Calculated properties

NaLiMg2B2N4 [C222] was studied in BLYP, where its E_f equals -1.02 eV per atom.
TiPd3Au2 [Cmmm] was studied in optB86b-vdW (remark: doubtful: it includes the strain energy of another functional's geometry), where its E_f equals -0.45 eV per atom.
Within OFR2, Ta2TiVSi4 [Pmm2] is found to have an E_f of -0.30 eV per atom.
Within rSCAN, LiSiNO [R3m] (remark: doubtful: it includes the strain energy of another functional's geometry) is found to have an E_f of -1.89 eV per atom.
Zr2HfC2N [P-3m1] was studied in r²SCAN, where its E_f equals -1.43 eV per atom.
Ni2Pt2Al [C2/m] was studied in r²SCAN, where its E_f equals -0.46 eV per atom.
Ag2CuSn [Imm2] was studied in r²SCAN, where its E_f equals 0.11 eV per atom.
Within RPA@r2SCAN, PdCuGa2 [P4/mmm] is found to have an E_f of -0.35 eV per atom.